Crystal & System & Method & Remark & O 1s XPS binding energy shift (initial-state approximation) referenced to the mean of all O sites in the defect-free film [eV] & Initial-state contribution to the O 1s binding energy shift, referenced to the same atom with no defect present [eV] \\
\hline
a-Ga-Zn-O (cation ratio Ga:Zn = 5:1) & O atom (bonded to 3 Ga; 3.89 Å from the defect) at interstitial H (charge +1; as a hydroxyl; nearest metals Ga at 2.3 Å, Ga at 2.4 Å, Zn at 2.4 Å, Ga at 2.7 Å and Ga at 2.8 Å) & r2SCAN & not checked against measurements; a learned potential made the glass; without the cell's charged background, about 0.2 eV higher per unit of positive charge; with the core hole its sign may differ & 0.39 & -0.09 \\
amorphous InGaZnO$_{4}$ (a-InGaZnO$_{4}$) & O atom (bonded to 2 In and 1 Ga; to 1 In and 2 Ga without the defect; 3.38 Å from the defect) at interstitial H (charge -1; as a hydroxyl; nearest metals Ga at 2.3 Å, In at 2.4 Å, Ga at 2.4 Å, Ga at 2.6 Å and In at 3.0 Å) & r2SCAN & not checked against measurements; a learned potential made the glass; metals trap two of the electrons, and in HSE06 such forms are almost never as stable as charge +1; includes a lasting rearrangement of the glass; without the cell's charged background, about 0.2 eV higher per unit of positive charge; with the core hole its sign may differ & -0.55 & -0.61 \\
amorphous phase of In-Ga-Zn-O with 2:1:1 cation stoichiometry & O atom (bonded to 3 In and 1 Ga; 3.65 Å from the defect) at an O vacancy holding two H (charge 0; as two H on metals; the missing O was bonded to 3 In and 1 Zn; nearest metals In at 2.0 Å, In at 2.2 Å, In at 2.3 Å, Zn at 3.1 Å and Ga at 3.6 Å) & r2SCAN & not checked against measurements; a learned potential made the glass; with the core hole its sign may differ & -0.13 & 0.09 \\
amorphous phase of In-Ga-Zn-O with 5:1:3 cation stoichiometry & O atom (bonded to 1 In and 3 Zn; 3.10 Å from the defect) at an O vacancy holding two H (charge +2; as one H on metal and a hydroxyl; the missing O was bonded to 3 In and 1 Ga; nearest metals Ga at 1.8 Å, In at 2.3 Å, In at 2.3 Å, In at 2.3 Å and In at 3.5 Å) & r2SCAN & not checked against measurements; a learned potential made the glass; without the cell's charged background, about 0.2 eV higher per unit of positive charge; with the core hole its sign may differ & 0.57 & 0.07 \\
a-In-Zn-O (cation ratio In:Zn = 1:1) & O atom (bonded to 2 In and 1 Zn; 2.77 Å from the defect) at an O vacancy holding two H (charge +2; as one H on metal and a hydroxyl; the missing O was bonded to 4 In; nearest metals In at 2.0 Å, In at 2.1 Å, In at 2.4 Å, In at 2.6 Å and In at 3.5 Å) & r2SCAN & not checked against measurements; a learned potential made the glass; without the cell's charged background, about 0.2 eV higher per unit of positive charge; with the core hole its sign may differ & -0.21 & 0.15 \\
amorphous phase of In-Ga-Zn-O with 2:2:1 cation stoichiometry & O atom (bonded to 1 In and 2 Ga; to 1 In and 3 Ga without the defect; 3.11 Å from the defect) at interstitial H (charge +1; as a hydroxyl; nearest metals In at 2.4 Å, In at 2.6 Å, Ga at 2.7 Å, In at 3.1 Å and In at 3.3 Å) & r2SCAN & not checked against measurements; a learned potential made the glass; includes a lasting rearrangement of the glass; without the cell's charged background, about 0.2 eV higher per unit of positive charge; with the core hole its sign may differ & 0.28 & 0.20 \\
amorphous In$_{2}$O$_{3}$ (a-In$_{2}$O$_{3}$) & O atom (bonded to 3 In; 2.60 Å from the defect) at interstitial H (charge -1; as H on metal; nearest metals In at 1.9 Å, In at 2.0 Å, In at 2.9 Å, In at 3.0 Å and In at 3.2 Å) & r2SCAN & not checked against measurements; a learned potential made the glass; usually not the lowest form at this charge; without the cell's charged background, about 0.2 eV higher per unit of positive charge; with the core hole its sign may differ & -0.52 & -0.04 \\
amorphous In-Zn oxide (In:Zn = 1:3) & O atom (bonded to 1 In and 3 Zn; 3.23 Å from the defect) at an O vacancy holding two H (charge +2; as one H on metal and a hydroxyl; the missing O was bonded to 2 In and 2 Zn; nearest metals Zn at 1.8 Å, Zn at 2.3 Å, In at 2.5 Å, In at 2.6 Å and Zn at 2.8 Å) & r2SCAN & not checked against measurements; a learned potential made the glass; without the cell's charged background, about 0.2 eV higher per unit of positive charge; with the core hole its sign may differ & 0.12 & 0.01 \\
amorphous Ga$_{2}$O$_{3}$ (a-Ga$_{2}$O$_{3}$) & O atom (bonded to 3 Ga; 3.52 Å from the defect) at interstitial H (charge -1; as H on metal; nearest metals Ga at 1.5 Å, Ga at 2.7 Å, Ga at 2.9 Å, Ga at 3.1 Å and Ga at 3.4 Å) & r2SCAN & not checked against measurements; a learned potential made the glass; usually not the lowest form at this charge; without the cell's charged background, about 0.2 eV higher per unit of positive charge; with the core hole its sign may differ & -0.16 & -0.03 \\
a-In-Ga-O (cation ratio In:Ga = 3:1) & O atom (bonded to 1 In and 2 Ga; 3.07 Å from the defect) at interstitial H (charge -1; as a hydroxyl; nearest metals In at 2.7 Å, In at 2.7 Å, In at 2.7 Å, Ga at 2.8 Å and In at 3.2 Å) & r2SCAN & not checked against measurements; a learned potential made the glass; metals trap two of the electrons, and in HSE06 such forms are almost never as stable as charge +1; includes a lasting rearrangement of the glass; without the cell's charged background, about 0.2 eV higher per unit of positive charge; with the core hole its sign may differ & 0.07 & 0.06 \\
a-In-Zn-O (cation ratio In:Zn = 1:5) & O atom (bonded to 1 In and 3 Zn; 3.06 Å from the defect) at interstitial H (charge +1; as a hydroxyl; nearest metals Zn at 2.5 Å, Zn at 2.5 Å, Zn at 2.6 Å, Zn at 2.7 Å and Zn at 2.8 Å) & r2SCAN & not checked against measurements; a learned potential made the glass; includes a lasting rearrangement of the glass; without the cell's charged background, about 0.2 eV higher per unit of positive charge; with the core hole its sign may differ & 0.08 & -0.03 \\
amorphous phase of In-Ga-Zn-O with 3:1:2 cation stoichiometry & O atom (bonded to 2 In and 1 Ga; 3.73 Å from the defect) at an O vacancy (charge +2; the missing O was bonded to 3 In; nearest metals In at 2.1 Å, In at 2.2 Å, In at 2.6 Å, In at 2.7 Å and Zn at 3.6 Å) & r2SCAN & not checked against measurements; a learned potential made the glass; without the cell's charged background, about 0.2 eV higher per unit of positive charge; with the core hole its sign may differ & 0.20 & 0.15 \\
amorphous phase of In-Ga-Zn-O with 2:1:2 cation stoichiometry & O atom (bonded to 1 In and 3 Zn; 3.22 Å from the defect) at an O vacancy (charge 0; the missing O was bonded to 2 In and 2 Zn; nearest metals Zn at 1.6 Å, Zn at 1.7 Å, In at 1.9 Å, In at 2.6 Å and Ga at 3.4 Å) & r2SCAN & not checked against measurements; a learned potential made the glass; with the core hole its sign may differ & -0.22 & -0.10 \\
a-In-Ga-O (cation ratio In:Ga = 2:1) & O atom (bonded to 3 In and 1 Ga; to 2 In and 1 Ga without the defect; 2.70 Å from the defect) at an O vacancy holding two H (charge +2; as one H on metal and a hydroxyl; the missing O was bonded to 3 In and 1 Ga; nearest metals In at 2.1 Å, Ga at 2.1 Å, In at 2.4 Å, In at 2.6 Å and In at 3.3 Å) & r2SCAN & not checked against measurements; a learned potential made the glass; without the cell's charged background, about 0.2 eV higher per unit of positive charge; with the core hole its sign may differ & -0.14 & 0.22 \\
amorphous In-Ga-Zn oxide (In:Ga:Zn = 4:2:3) & O atom (bonded to 2 In and 1 Ga; 3.35 Å from the defect) at an O vacancy (charge +2; the missing O was bonded to 4 In; nearest metals In at 2.3 Å, In at 2.3 Å, In at 2.6 Å, In at 2.6 Å and In at 3.3 Å) & r2SCAN & not checked against measurements; a learned potential made the glass; without the cell's charged background, about 0.2 eV higher per unit of positive charge; with the core hole its sign may differ & 0.30 & 0.26 \\
amorphous phase of In-Ga-Zn-O with 4:1:1 cation stoichiometry & O atom (bonded to 2 In, 1 Ga and 1 Zn; 3.30 Å from the defect) at interstitial H (charge +1; as a hydroxyl; nearest metals Ga at 2.4 Å, In at 2.6 Å, In at 2.6 Å, In at 2.9 Å and Ga at 3.2 Å) & r2SCAN & not checked against measurements; a learned potential made the glass; without the cell's charged background, about 0.2 eV higher per unit of positive charge; with the core hole its sign may differ & 0.20 & -0.01 \\
amorphous phase of In-Ga-Zn-O with 2:1:3 cation stoichiometry & O atom (neighbours Zn at 2.02 Å (which has 4 O), Zn at 2.04 Å (4 O), In at 2.12 Å (5 O), Zn at 2.21 Å (5 O); 2.69 Å from the defect) at an O vacancy (charge +2; the missing O was bonded to 2 In and 1 Zn; nearest metals Zn at 2.1 Å, In at 2.2 Å, In at 2.3 Å, In at 3.3 Å and Zn at 3.5 Å) & r2SCAN & not checked against measurements; a learned potential made the glass; without the cell's charged background, about 0.2 eV higher per unit of positive charge; with the core hole its sign may differ & 0.33 & 0.57 \\